Calculated properties

Crystal, Symmetry, Case, Method, Result
monoclinic YSbSe3, "P2_1/m, #11", -, a fit to the RPA's screening (on r2SCAN's bands), screening wave vector 1.20 Å⁻¹
trigonal Gd2CF2(0001) surface, "P-3m1, #164", -, r²SCAN, VBM depth below vacuum 4.11 eV
CuGeON, Pmc21, -, r2SCAN+rVV10, density 5.33 g/cm^3; decomposition energy (negative if stable) 125 meV per atom; atomisation energy per atom 4.62 eV atom⁻¹
NaCuTe2, P21/c, neutral Cu vacancy, r2SCAN+rVV10, vacancy-induced change in total magnetic moment 0.00 μB